First-principles data

Al₂O₃-covered In₀.₅Ga₀.₅As(110), model's 2 As atoms bonded to two Ga, one H and one In in the In0.5Ga0.5As in a stack by PBEsol on HSE06 geometries (remark: atoms' shifts narrowly missed their lab check; one small model of the interface; the alloy is an ordered stand-in) => site-averaged As 3d XPS binding energy shift from the mean peak position inside the In₀.₅Ga₀.₅As (initial-state approximation) 0.18 eV, minimum As 3d binding-energy shift in the initial-state approximation, referenced to the mean line inside the In₀.₅Ga₀.₅As 0.16 eV, maximum initial-state chemical shift of the As 3d binding energy from its average inside the In₀.₅Ga₀.₅As 0.19 eV